compound, case, method, remark, d_min(C_ads-W_surf) [Å]
"Hf(MeCp)2Me(OMe) adsorbed on W(110), with half a layer of O in threefold hollows (2×1)", "coverage 0.59 per nm², intact", rev-vdW-DF2, "at best metastable, as a reacted form is lower in r2SCAN+rVV10", 2.34